Task: estimate the r²SCAN result for K₂SBr₆ (Fm3̄m, cubic) (remark: doubtful).
Answer: hole mass (harmonic mean over directions) 1.044 m_e

Task: estimate the r2SCAN+D3(BJ) result for Cd₅S₄Te (R3m, rhombohedral) (remark: doubtful: the gap is so narrow that the bands may be inverted).
Answer: hole mass (harmonic mean over directions) 0.268 m_e

Task: estimate the r²SCAN result for La₂B₂O₄SeS (Cm, monoclinic) (remark: doubtful).
Answer: hole mass (harmonic mean over directions) 0.543 m_e

Task: estimate the r2SCAN+D4 result for Li₆PO₅F (F4̄3m, cubic) (remark: doubtful).
Answer: hole mass (harmonic mean over directions) 4.411 m_e

Q: What does PBEsol give for CsNa₅H₄F₂ (Cmmm, orthorhombic)?
A: The hole mass (harmonic mean over directions) is 0.986 m_e and the highest zone-centre vibration of the computed cell is 1019 cm⁻¹.

Q: What does PBEsol give for NaGeAs (R3m, rhombohedral) (remark: doubtful: the gap is so narrow that the bands may be inverted)?
A: The hole mass (harmonic mean over directions) is 0.363 m_e.

Task: estimate the r²SCAN result for KNa2Au3SbAs (R3m).
Answer: hole mass (harmonic mean over directions) 0.161 m_e, highest zone-centre vibration of the computed cell 221.8 cm⁻¹ and energy of mixing from KNa2Au3As2 and KNa2Au3Sb2 in the R-3m structure 3.693 meV/atom

Q: What does r²SCAN give for TiSnS₄ (P222₁, orthorhombic) (remark: doubtful)?
A: The hole mass (harmonic mean over directions) is 2.491 m_e.

Q: What does rev-vdW-DF2 give for YLuF₂Cl₄ (C2, monoclinic) (remark: doubtful)?
A: The hole mass (harmonic mean over directions) is 1.330 m_e.

Task: estimate the r²SCAN result for SnGe₃Si₆ (I4̄m2, tetragonal).
Answer: hole mass (harmonic mean over directions) 0.167 m_e

Task: estimate the LAK result for Ga₂Al₃N₅ (R3m, rhombohedral).
Answer: hole mass (harmonic mean over directions) 0.629 m_e

Task: estimate the r²SCAN result for BaCaCdAs₂ (Cmc2₁, orthorhombic).
Answer: hole mass (harmonic mean over directions) 0.269 m_e